{"compound": "Y2SnSe", "space_group": "I41/amd", "method": "r2SCAN meta-GGA", "magnetic moment per atom [μ_B/atom]": 0.0}